Calculated properties

## Ge(110) with a single hydrogen atom chemisorbed on each first-layer germanium atom, etch step (*Ge)(*GeH)Ge(OH)2 + H2O(g) → (*Ge)Ge(OH)3 + *GeH2 (H2O breaking the Ge-Ge chain bond; once the site has reacted with 1 H2O), 1.36 nm² cell
HSE06-D3(BJ)//r2SCAN+rVV10 with a ωB97M-V cluster correction results
remark: not checked against measurements
energy change on adsorption of the intact reactant (negative if bound): -0.44 eV
product energy relative to the separated reactants: 0.41 eV

## (101)-oriented alpha-cristobalite SiO₂ with a silanol number of 4.9 OH/nm2 (all single silanols), reaction O-W(NtBu)2(NMe2)* + H → O-W(NtBu)2* + HNMe2 (ligand's removal by a hydrogen atom; following O-H* + W(NtBu)2(NMe2)2 → O-W(NtBu)2(NMe2)* + HNMe2; the grafted W is bonded to one O of the surface), 1.63 nm² cell
HSE06-D3(BJ)//r2SCAN+rVV10 results
remark: not checked against measurements; the surface has already gained unpaired spins
energy change on reactant adsorption (adsorbed minus separated): -0.73 eV